First-principles data

RPBE//r2SCAN+rVV10 gives the reaction CCTBA → CO* + C11H10Co2O5* (dissociative adsorption) on pristine Cu(111) surface (in-plane supercell area 0.88 nm²) (remark: not checked against measurements; a bond of the adsorbed molecule has already changed) a binding energy before reaction (negative if bound) of 2.40 eV. ωB97M-V with measured sublimation enthalpies gives the reaction Rh(CH2CHCHCH2)Cp(g) + 15/2 H2(g) → Rh(s) + CH2CHCHCH2(g) + 5 CH4(g) (remark: this method missed its lab check) a reaction enthalpy at 298 K of -5.99 eV. HSE06-D3(BJ)//r2SCAN+rVV10 with a ωB97M-V cluster correction gives the etch step (*O)2SiF2 + ClF3(g) → (*O)SiF3 + *OClF2 (ClF3 breaking the Si-O back bond; once the site has reacted with 1 HF) on α-cristobalite SiO2(101) with 4.9 F per nm² (1.63 nm² cell) (remark: r2SCAN+rVV10 missed its lab check on barriers; a lower path may exist) a transition state energy ETS referenced to the free reactants of 0.77 eV and an Ea,rev of 0.90 eV. HISS gives W substituting for Hf near the a-HfO₂/a-InGaZn₄O₇ interface (at a depth of 0.6 Å in amorphous HfO₂ from interface 1, 5-fold coordinated by O) (remark: one site in one model; the same calculation in HSE06 missed its lab check) a +2/+1 CTL referenced to the VBM of amorphous InGaZn₄O₇ of 3.25 eV. HSE06 ΔSCF on r2SCAN geometries gives the Ag_Zn-F_O complex in zinc(II) oxide (ZnO) (charge 0, atom: O with 3 Zn at 1.91 to 1.93 Å and 1 Ag at 2.23 Å, 2.2 Å from the defect) (remark: such values missed their lab check) an O 1s core-level binding energy shift from the defect-free crystal of -0.62 eV. rev-vdW-DF2 gives the band of the wag of H bonded to Mo and Si (the higher in wavenumber of 2 such; one mode per cell) at the reacting site before the step SiH2Cl* → SiH2* + Cl* (earlier: SiH2Cl2 dissociates at its bond to Cl) on bare Mo(110) (1.1 nm² cell) (remark: such values missed their lab check in r2SCAN+rVV10) an ω_harm of 550 cm⁻¹. HSE06 on r2SCAN+rVV10 geometries gives polar Pca2₁ ZrO₂ containing Zn on 3.12% of cation sites together with compensating O-site vacancies on 1.56% of O sites (ε = 0% (biaxial), (111) film, Zr₃₁ZnO₆₃ SQS supercell, uniform P reversal, spacer and polar layers trading places) a theoretical band-gap energy (at the transition state) of 5.3 eV. r2SCAN ΔSCF on r2SCAN+rVV10 geometries gives a surface Ti atom (bonded to 4 O, and to O of the adsorbate; 1.5 Å below the adsorbate-free surface's top heavy atom) beside the adsorbed product of the step OH* + MeOH → OMe* + H2O on hydroxylated (001) surface of anatase TiO₂ with 4.7 terminal OH groups per nm² (0.78 nm⁻² coverage) (remark: the real surface's full reconstruction is left out; its calibration, in a metal, may not carry over; the product may have lower forms; less sure for a transition metal in a compound) a binding energy Eb of the titanium 2p3/2 level with respect to the vacuum level of the surface without adsorbates (calibrated to one measured line) of 463.18 eV.